First-principles data

Task: estimate the DFT-PBEsol result for Co3PtCu4 in P2/m.
Answer: magnetization M 0.61 μ_B/atom